Computed values

PBE run on C54 titanium digermanide, (001) facet, 8.8 Å thin film finished: density of electronic states g(E) within roughly 0.2 eV on either side of the Fermi level = 0.935 states/eV per atom
PBE run on Nb4C2PS (P-6m2), (11-20) facet, 8.3 Å thin film finished: density of electronic states g(E) within roughly 0.2 eV on either side of the Fermi level = 0.619 states/eV per atom
PBE run on ruthenium nickel nitride (RuNi3N) (C2/m), (010) facet, 11.8 Å thin film finished: density of electronic states g(E) within roughly 0.2 eV on either side of the Fermi level = 1.004 states/eV per atom
PBE run on Cu3Sn intermetallic (P63/mmc), (0001) facet, 8.6 Å thin film finished: density of electronic states g(E) within roughly 0.2 eV on either side of the Fermi level = 0.286 states/eV per atom
r²SCAN run on ordered PdGe0.5Si0.5 (P21) finished: density of electronic states g(E) within roughly 0.2 eV on either side of the Fermi level = 0.285 states/eV per atom
PBE run on ordered CdS0.5Se0.5 (R-3m), (11-20) facet, 5.9 Å thin film (remark: doubtful) finished: density of electronic states g(E) within roughly 0.2 eV on either side of the Fermi level = 0.368 states/eV per atom
LDA run on hafnium zirconium carbide (Hf2ZrC3) (Immm), (001) facet, 9.8 Å thin film finished: density of electronic states g(E) within roughly 0.2 eV on either side of the Fermi level = 0.361 states/eV per atom
PBEsol run on ordered TiSi0.5Ge0.5 (C2/m), (100) facet, 6.5 Å thin film finished: density of electronic states g(E) within roughly 0.2 eV on either side of the Fermi level = 0.671 states/eV per atom
PBE+SOC run on platinum telluride (PtTe) (R-3m), atomically thin sheet, 1 layer thick finished: density of electronic states g(E) within roughly 0.2 eV on either side of the Fermi level = 0.596 states/eV per atom
vdW-DF-cx run on Sr, (10-10) film, about 11 Å thick, with Pb for the outermost Sr (remark: doubtful: the average over energy may be far from the value at the Fermi level itself, and can even change the other way) finished: density of electronic states g(E) within roughly 0.2 eV on either side of the Fermi level = 1.129 states/eV per atom
PBE run on NbMo intermetallic (I41/amd), (110) facet, 6.7 Å thin film (remark: doubtful: the k-mesh, or the interpolation on it, may be too coarse) finished: density of electronic states g(E) within roughly 0.2 eV on either side of the Fermi level = 1.149 states/eV per atom
PW91 run on anti-NiAs-type niobium nitride finished: density of electronic states g(E) within roughly 0.2 eV on either side of the Fermi level = 0.205 states/eV per atom, Fermi velocity averaged over the Fermi surface = 4.492 10⁵ m/s